AlZn₂Pt (P6₃/mmc, No. 194), neutral point defect Pt_Zn, 32-site supercell by DFT-PBEsol => DOS within ~0.4 eV of EF 0.252 states/eV per atom
Zr3CoSi3 (C2/m), Ta substituting for Zr (7-fold site), 1 in 18 by hybrid DFT (HSE06) => DOS within ~0.4 eV of EF 0.374 states/eV per atom